Simulation summary

Q: What does RPBE on r²SCAN geometries give for an extra Mg atom in amorphous Ta39Al14N47 (relaxed from the largest voids, mean over sites) (remark: not checked against measurements; a learned potential made the glass)?
A: The solution energy (against bulk Mg) is 0.92 eV.

Task: estimate the r²SCAN on HSE06 geometries result for vanadium (V, which isn't a vacancy) on Si's site in zinc-blende SiGe [F-43m] (an ordered alloy, charge -1, spin 1, about Td symmetry, nucleus: Si with 4 Ge at 2.39 to 2.40 Å, 7.87 Å from the atom with the most spin, mean of 12 alike).
Answer: net spin on the atom (in its Voronoi cell) -0.003 electrons

Task: estimate the rev-vdW-DF2//r²SCAN+rVV10 result for the etch step (*N)2(*NH)SiF + HF(g) + NH3(g) → (*N)(*NH)SiF2 + *NH + NH3(g) (HF breaking the Si-N back bond (to *N), with NH3 as the proton's relay) on β-Si3N4(0001) with 6.0 F and 6.0 NH per nm² (1.50 nm² cell) (remark: r2SCAN+rVV10 missed its lab check on barriers).
Answer: activation barrier (from the adsorbed state) 1.18 eV and transition-state energy (relative to the separated reactants) 0.02 eV

Q: What does rev-vdW-DF2 give for Ru(chd) adsorbed on Ru/Si-terminated CsCl-type RuSi(110) precovered with 14.4 Si per nm² (0.97 nm² cell, chd: 1,3-cyclohexadiene) (remark: the surface itself rearranges)?
A: The shortest bond from adsorbate Ru to surface Si is 2.33 Å, the longest Ru-C bond length within the adsorbate is 2.24 Å and the longest C-C bond length within the adsorbate is 1.54 Å.

Q: What does HSE06 hybrid DFT give for the F(O)-F(O) associate in orthorhombic HfO2 [#29] (charge +1, spin 1/2, on the O site with 3 Hf at a mean 2.10 Å and the O site with 3 Hf at a mean 2.10 Å, about C1 symmetry, nucleus: F with 3 Hf at 2.17 to 2.34 Å, part of the defect, 2.17 Å from the atom with the most spin) (remark: this charge is never the stable one; the electron may be partly the host's own; in a test radical the isotropic part was over 25% off the all-electron value)?
A: The principal ¹⁹F hyperfine value (smallest in size) is 6.75 MHz, the principal ¹⁹F hyperfine value (middle in size) is 7.63 MHz, the principal ¹⁹F hyperfine value (largest in size) is 21.4 MHz and the core-polarization part of the isotropic ¹⁹F hyperfine coupling is -0.50 MHz.

Task: estimate the PBEsol ΔSCF on r²SCAN+rVV10 geometries result for a surface Rh atom (bonded to H and 9 Rh; level with the adsorbate-free surface's top heavy atom; one of 3 alike) beside reacted HI (split into I (on Rh) and H (on Rh)) on adsorbate-free Rh (111) facet (1.01 nm⁻² coverage) (remark: its lab check passed, but had no case like this; other products may be lower).
Answer: core-level Rh 3d5/2 binding energy (from the Fermi level, calibrated to one measured line) 306.79 eV and core-level Rh 3d5/2 binding-energy shift (relative to the substrate's own line) -0.43 eV

Task: estimate the HISS result for a regular Si-Si bond with added OH near the interface of SiO2 on Si0.75Ge0.25(001) strained to Si (distance from interface 1 into the Si0.75Ge0.25: 1.6 Å) (remark: one site in one model; a lower structure may be missing; not checked against measurements).
Answer: binding energy (positive if bound) relative to a free OH radical (charge +1 before and after) 4.77 eV, binding energy (positive if bound) relative to a free OH radical (Fermi level at the VBM of Si0.75Ge0.25) 3.74 eV and binding energy (positive if bound) relative to a free OH radical (Fermi level at mid-gap of Si0.75Ge0.25) 3.16 eV

Task: estimate the collision-limit rate theory on r²SCAN-D4//ωB97X-D3(BJ) result for the gas-phase ligand exchange ZnCl2 + (CH3)2NNH2 → Zn(CH3N(CH3)NH)Cl + HCl (remark: the same calculation in ωB97M-V missed its lab check on rates; no saddle was found, and the real rate may be far lower).
Answer: log10 of an upper bound on the rate constant in cm³ molecule⁻¹ s⁻¹ (100 °C, high-pressure limit) -23.1, log10 of an upper bound on the rate constant in cm³ molecule⁻¹ s⁻¹ (200 °C, high-pressure limit) -20.2, log10 of an upper bound on the rate constant in cm³ molecule⁻¹ s⁻¹ (300 °C, high-pressure limit) -18.3 and log10 of an upper bound on the rate constant in cm³ molecule⁻¹ s⁻¹ (400 °C, high-pressure limit) -17.0

Task: estimate the r2SCAN meta-GGA result for an O atom (neighbours In at 2.14 Å (which has 6 O), In at 2.17 Å (5 O), In at 2.20 Å (6 O), Zn at 2.38 Å (5 O); 2.68 Å from the defect) at interstitial H (charge -1; as H on metal; nearest metals Zn at 1.7 Å, In at 1.9 Å, Zn at 2.6 Å, In at 3.2 Å and In at 3.3 Å) in amorphous In-Ga-Zn oxide (In:Ga:Zn = 5:1:3) (remark: not checked against measurements; a learned potential made the glass; usually not the lowest form at this charge; includes a lasting rearrangement of the glass; without the cell's charged background, about 0.2 eV higher per unit of positive charge; with the core hole its sign may differ).
Answer: initial-state O 1s binding-energy shift (relative to its element's mean in the defect-free film) -0.54 eV and initial-state O 1s binding-energy shift (relative to the same atom without the defect) -0.45 eV

Q: What does RPBE//rev-vdW-DF2 give for the reaction Ir(EtCp)(CO)2* → Ir(cyclo[C(CHCH3)CHCHCHCH])(CO)2* + H* on Ir(111) precovered with 7.4 O per nm² (1.61 nm² cell)?
A: The energy of the transition state relative to the gas-phase reactant is 1.95 eV and the energy of the transition state less that on the clean surface, both relative to the gas is 2.41 eV.

Task: estimate the harmonic transition-state theory on rev-vdW-DF2 result for the reaction H2* → 2 H* on Mo(110) precovered with 2.3 (EtCp) per nm² (1.75 nm² cell) (remark: this method missed its lab check on clean surfaces' barriers; an adsorbed state may be short-lived; it may split as it lands; the saddle has no imaginary mode on a rigid slab; the saddle is mainly another motion than the bond's breaking).
Answer: log10 of the forward rate constant in s⁻¹ (200 °C) 12.8, log10 of the forward rate constant in s⁻¹ (300 °C) 12.8 and log10 of the forward rate constant in s⁻¹ (400 °C) 12.8

Q: What does HSE06 hybrid DFT give for the Mg(C)-S(C) associate in cubic C [#227] (lowest-energy configuration for each charge state)?
A: The change in formation energy at a hydrostatic volume change of -1.5% (charge +1, Fermi level at the valence band top) is 677 meV, the change in formation energy at a hydrostatic volume change of +1.5% (charge +1, Fermi level at the valence band top) is -665 meV, the change in formation energy at -2% biaxial strain in the (001) plane in the most favourable orientation (charge +1, Fermi level at the valence band top) is 1712 meV, the change in formation energy at +2% biaxial strain in the (001) plane in the most favourable orientation (charge +1, Fermi level at the valence band top) is -1377 meV, the change in formation energy at -1% strain under uniaxial stress along [110] in the most favourable orientation (charge +1, Fermi level at the valence band top) is 293 meV and the change in formation energy at +1% strain under uniaxial stress along [110] in the most favourable orientation (charge +1, Fermi level at the valence band top) is -470 meV.

Q: What does rev-vdW-DF2 give for the NiSi(010) slab with one Sn atom substituted at the Si site 3.3 Å below its Ni/Si-terminated surface (indexed with b < a < c) (remark: this method missed its lab check on pure metals)?
A: The substitution energy (Sn taken from solid α-Sn, Si returned to solid Si) is 1.20 eV and the segregation energy (from the like site 5.0 Å deep, negative if this site is favored) is -0.11 eV.

Task: estimate the r2SCAN meta-GGA result for 2D TaOBrI of NbOI2 type with alternating Br–I bridge order and metal pairing across Br (relaxed from a polar start) (remark: not checked against measurements; it has no polar well).
Answer: lattice constant along the metal-oxygen chain axis 3.860 Å, lattice constant along the halogen-bridged axis 7.284 Å, thickness between its outer atomic planes 4.23 Å and metal dimerization (long minus short metal-metal distance across the halogen bridges) 1.333 Å

Task: estimate the r2SCAN meta-GGA result for N on O's site next to N on O's site in HfZrO4 [Pc] (polar orthorhombic phase, Hf and Zr in alternate (001) planes, charge +3, at a 3-fold site of O and a 4-fold site of O, C1 symmetry, atom: one of the defect's two N, with 1 N, 2 Hf and 1 Zr as neighbours).
Answer: on-site force constant (stiffest axis, with all other atoms held) 101.2 eV/Å², on-site force constant (middle axis, with all other atoms held) 5.31 eV/Å² and on-site force constant (softest axis, with all other atoms held) 3.75 eV/Å²

Task: estimate the r2SCAN meta-GGA result for the Y(Al)-V(Al) associate in AlN (charge -3, atom: N with 3 Al at 1.77 to 2.13 Å and 1 Y at 2.08 Å, 2.1 Å from the defect).
Answer: Bader charge of N (ground state) -2.23 e and change in the Bader charge of N (from the perfect crystal) 0.17 e

Q: What does r²SCAN ΔSCF on r²SCAN+rVV10 geometries give for a C atom (in C2H6NSb; bonded to 3 H and N; one of 2 alike) of the adsorbed product of the step O-Sb(NMe2)2* + H → O-Sb(NMe2)* + HNMe2 (earlier: Sb(NMe2)3 binds at O-H and loses NMe2 as HNMe2) on SiO2(101) (α-cristobalite, single SiOH: 4.9 nm⁻²) (0.61 nm⁻² coverage) (remark: not checked against measurements; the product may have lower forms; less sure, as electrons probably drifted into a level that the hole pulls down)?
A: The core-level C 1s binding-energy shift (relative to C bonded to 3 H and N in gaseous Sb(NMe2)3) is 0.00 eV and the final-state (screening) part of the C 1s shift (relative to C bonded to 3 H and N in gaseous Sb(NMe2)3) is -0.60 eV.

Q: What does HSE06 at r²SCAN's lattice give for the P(N)-N(i) associate in GaN (charge 0, Cs symmetry, local vibrational mode: the highest of 4, shared by the defect's N and P)?
A: The harmonic wavenumber is 1043 cm-1.

Q: What does r²SCAN+rVV10//rev-vdW-DF2 give for cyclo[C(CH3)CHCCHCH](ads) → cyclo[C(CH2)CHCCHCH](ads) + H(ads) on Al-terminated ZrAl3(110) (D0_23 structure) (remark: not checked against measurements)?
A: The reaction energy (each species adsorbed separately) is 0.27 eV.

Task: estimate the r²SCAN+rVV10//rev-vdW-DF2 result for the splitting of adsorbed Al(N(CH3)2)F2 into surface-bound Al(N(CH3)2)F and one fluorine adatom on the Al/Ru-terminated (110) face of RuAl (remark: the same calculation in rev-vdW-DF2 missed its lab check; the slab's lower magnetic state isn't used).
Answer: activation barrier from the adsorbed reactant 0.92 eV and energy of the transition state relative to the gas-phase reactant -1.68 eV

Q: What does rev-vdW-DF2//r²SCAN+rVV10 give for the etch step (*Ge)SiCl3 + HF(g) → *GeH + SiCl3F(g) (HF breaking the last Si-Ge back bond) on H-terminated Ge(111) (one H per surface Ge atom) (supercell cross-section 1.25 nm²) (remark: not checked against measurements)?
A: The adsorption energy before reaction (negative if bound) is -0.19 eV, the reaction energy (from the separated reactants to the separated products) is -0.65 eV, the reaction energy (from the separated reactants to the adsorbed products, before desorption) is -0.89 eV and the desorption energy of the gaseous product is 0.24 eV.

Task: estimate the r²SCAN+rVV10 result for the band of the rock of CH3 bonded to N (mixed with the antisymmetric N-C stretch of CH3 bonded to N; the 3rd highest in wavenumber of 3 such; 2 modes per cell) at the reacting site before the step NMe2* + H* → HNMe2 (earlier: HNMe2 dissociates at a bond to H) on bare (0001)-oriented Ru (supercell cross-section 1.0 nm²).
Answer: share of the named motion in the band 69 %

Task: estimate the HSE06//r²SCAN+rVV10 result for a single H adatom on bare monoclinic ZrO2(-111) (remark: the same calculation in r2SCAN+rVV10 missed its lab check on barriers; it may desorb before it hops; the saddle lies beneath the surface).
Answer: hopping diffusion barrier in the second easiest direction 1.968 eV

Task: estimate the RPBE at r²SCAN's lattice result for the As(B)-H(i) associate in cubic BAs [#216] (charge 0, C3v symmetry, local vibrational mode: the 2nd highest of 2, a bend or wag of H across its bond to As, 2-fold degenerate).
Answer: harmonic wavenumber (64-site cell, one k-point) 956 cm-1

Q: What does r²SCAN on HSE06 geometries give for C on O's site next to Mg on Ga's site in β-Ga2O3 [C2/m] (charge 0, spin 1/2, on the O site with 3 Ga at a mean 1.91 Å and the Ga site with 6 O at a mean 2.00 Å, about C1 symmetry, nucleus: O with 3 Ga at 1.82 to 2.00 Å, 2.74 Å from the atom with the most spin) (remark: in a test radical the isotropic part was over 25% off the all-electron value)?
A: The isotropic ¹⁷O hyperfine coupling a is -22.7 MHz and the axial ¹⁷O hyperfine coupling b (A∥ = a + 2b) is -4.81 MHz.

Q: What does r²SCAN on r²SCAN+rVV10 geometries give for an Al atom (in C2H6Al; bonded to 2 C, and to 3 Pd of the surface) of the adsorbed product of the step AlMe3 → AlMe2* + Me* on adsorbate-free Pd (111) facet (0.95 nm⁻² coverage) (remark: the product may have lower forms)?
A: The Bader charge of Al (ground state) is 2.11 e, the Bader charge of Al (with the core hole, counting its charge) is 1.50 e and the adsorbate's gain of Bader electrons with the core hole (which overstates the charge transfer) is 1.42.

Task: estimate the r²SCAN on r²SCAN+rVV10 geometries result for a surface Si atom (bonded to H and 3 Si; 2.9 Å below the adsorbate-free surface's top heavy atom) beside reacted HI (split into I (on Si) and H (on Si)) on dimerized Si(100) (2×1) fully covered by OH/H pairs, one per dimer, with the OH groups in line along one side of the row (0.85 nm⁻² coverage) (remark: the surface is metastable, as it has a lower form; other products may be lower).
Answer: Bader charge of Si (ground state) 0.59 e and Bader charge of Si (with the core hole, counting its charge) -0.80 e

Task: estimate the DFT (PBEsol) result for Hf0.5Zr0.5O2 (polar orthorhombic, No. 29) doped with Sc and W on 12.5% and 6.25% of the cation sites respectively (fully relaxed, one Hf13Zr13Sc4W2O64 SQS, lowest unconstrained polarization switching pathway found for 32 f.u.) (remark: not checked against measurements).
Answer: switching barrier 27.5 meV per formula unit

Task: estimate the ωB97X-D3(BJ) result for the reactant complex of the gas-phase protolysis Cu(acac)2 + (CH3)2NNH2 → Cu(CH3N(CH3)NH)(acac) + Hacac (doublet; Hacac: acetylacetone (enol), acac: acetylacetonate).
Answer: entropy at 298 K and 1 bar relative to the separated reactants -172.7 J/(mol K), total Hirshfeld charge on the first reactant's atoms -0.04 e and net spin population on the first reactant's atoms 1.00

Q: What does r2SCAN meta-GGA give for nitrogen on the oxygen site near the interface of a-SiO2 on a-InGaZnO4 (3.0 Å into the amorphous InGaZnO4 from interface 1, at a site bonded to 1 Ga + 1 In + 2 Zn, Fermi level at the VBM of amorphous InGaZnO4, against N2 molecules and O2 molecules) (remark: one site in one model; includes a wider rearrangement of the stack; its depth differs with its charge; not checked against measurements)?
A: The formation energy (charge +1) is 3.35 eV.

Q: What does r²SCAN+rVV10 give for the reaction Si-O + H2S → Si-SH + H-O of one molecule with one Si-O bond in borophosphosilicate glass with three B and two P to 14 Si (modelled as Si28B6P4O75) (at one 1.62 Å bond picked as typical, with the attacked Si bonded to 4 O, and the leaving O to 2 Si at an angle of 143° to the bond, in the product) (remark: the glass is a bond-switching model)?
A: The Bader charge of the attacked Si is 3.12 e, the Bader charge of the leaving O is -1.46 e, the Bader charge of the molecule's S is -0.62 e and the Bader charge of the transferred H is 0.66 e.

Q: What does r2SCAN meta-GGA give for cleavage through a sheet of Mn on Co sites in the (111) plane of cubic CoSi2 [#225] (CaF2-type structure, Mn areal density 2.05 nm⁻² or 1 per 4 in-plane primitive cells, neutral supercell, cut between layers spaced 1.53 Å, Si outermost on both faces) (remark: not checked against measurements)?
A: The change in the rigid work of separation per Mn atom (from the pure crystal's) is -0.33 eV, the peak traction (in rigid separation) is 30.1 GPa and the relative change in the peak traction (from the pure crystal's) is -2.0 %.